Within r2SCAN+rVV10//rev-vdW-DF2, Al(C2H5)F2 at Al-terminated ZrAl3(110) (D0₂₃ phase) (remark: the same calculation in rev-vdW-DF2 missed its lab check on binding energies) is found to have a Gibbs adsorption energy within the harmonic approximation at 200 °C and 10 Pa of -0.96 eV, a Gibbs adsorption energy within the harmonic approximation at 300 °C and 10 Pa of -0.68 eV and a Gibbs adsorption energy within the harmonic approximation at 400 °C and 10 Pa of -0.40 eV. Rh(100) with adsorbed BH2OC(CH3)(CHC(CH3)(O)) was studied in optB88-vdW//rev-vdW-DF2 (remark: the same calculation in rev-vdW-DF2 missed its lab check on binding energies; a lower, chelated state may have been missed; some starts fell apart, so it may be short-lived), where its Gibbs adsorption energy within the harmonic approximation at 200 °C and 10 Pa equals -0.76 eV, its Gibbs adsorption energy within the harmonic approximation at 300 °C and 10 Pa equals -0.46 eV and its Gibbs adsorption energy within the harmonic approximation at 400 °C and 10 Pa equals -0.17 eV. BH2OC(CF3)(CHC(CF3)(O)) adsorbed on Ir(111) was studied in r2SCAN+rVV10//rev-vdW-DF2 (remark: the same calculation in rev-vdW-DF2 missed its lab check on binding energies; a bond is so stretched that an adsorbate may be little more than its pieces; a lower, chelated state may have been missed; some starts fell apart, so it may be short-lived), where its Gibbs adsorption energy within the harmonic approximation at 200 °C and 10 Pa equals -1.65 eV, its Gibbs adsorption energy within the harmonic approximation at 300 °C and 10 Pa equals -1.34 eV and its Gibbs adsorption energy within the harmonic approximation at 400 °C and 10 Pa equals -1.04 eV. Within rev-vdW-DF2, cyclo[CH2CH2CH2CH2CH2] adsorbed on Al/Cu-terminated θ-CuAl2(101) (remark: this method missed its lab check on binding energies) is found to have a Gibbs adsorption energy within the harmonic approximation at 200 °C and 10 Pa of 0.75 eV, a Gibbs adsorption energy within the harmonic approximation at 300 °C and 10 Pa of 0.97 eV and a Gibbs adsorption energy within the harmonic approximation at 400 °C and 10 Pa of 1.19 eV. Within rev-vdW-DF2, CH2NH adspecies on the Al termination of NiAl(100) (remark: this method missed its lab check on binding energies) is found to have a Gibbs adsorption energy within the harmonic approximation at 200 °C and 10 Pa of -1.49 eV, a Gibbs adsorption energy within the harmonic approximation at 300 °C and 10 Pa of -1.21 eV and a Gibbs adsorption energy within the harmonic approximation at 400 °C and 10 Pa of -0.94 eV. AlH2(N(CH3)2) adsorbed on Al/Cu-terminated η2-CuAl(001) (axes b < c < a) was studied in RPBE//rev-vdW-DF2 (remark: the same calculation in rev-vdW-DF2 missed its lab check on binding energies), where its Gibbs adsorption energy within the harmonic approximation at 200 °C and 10 Pa equals -0.18 eV, its Gibbs adsorption energy within the harmonic approximation at 300 °C and 10 Pa equals 0.10 eV and its Gibbs adsorption energy within the harmonic approximation at 400 °C and 10 Pa equals 0.38 eV. Within r2SCAN+rVV10//rev-vdW-DF2, CH3NCH2 adsorbed on the Al/Ru-terminated RuAl(110) surface (remark: the same calculation in rev-vdW-DF2 missed its lab check on binding energies; the slab's lower magnetic state isn't used) is found to have a Gibbs adsorption energy within the harmonic approximation at 200 °C and 10 Pa of -0.83 eV, a Gibbs adsorption energy within the harmonic approximation at 300 °C and 10 Pa of -0.56 eV and a Gibbs adsorption energy within the harmonic approximation at 400 °C and 10 Pa of -0.28 eV. Within rev-vdW-DF2, Hacac adsorbed on Al-terminated Ni2Al3(10-11) (Hacac: acetylacetone (enol)) (remark: this method missed its lab check on binding energies) is found to have a Gibbs adsorption energy within the harmonic approximation at 200 °C and 10 Pa of -1.30 eV, a Gibbs adsorption energy within the harmonic approximation at 300 °C and 10 Pa of -0.99 eV and a Gibbs adsorption energy within the harmonic approximation at 400 °C and 10 Pa of -0.68 eV.